Within PBEsol, a CuInP2S6-type monolayer of CuBiP2Se6 in its polar form (dipole aligned upward, vertical external field D/ε0, field positive when up, atoms frozen) (remark: not checked against measurements) is found to have an electronic polarizability per area α⊥/ε_0 (from the slope of the potential step versus applied field) of 5.64 Å.